Calculated properties

RPBE gives OH adsorbed on TiN(111) with F occupying all sites of the next N layer (coverage 1.08 per nm², intact) (remark: an idealized termination; at best metastable, as a reacted form is lower in r2SCAN+rVV10; a bond of the surface opens) a shortest bond from adsorbate O to surface Ti of 2.13 Å.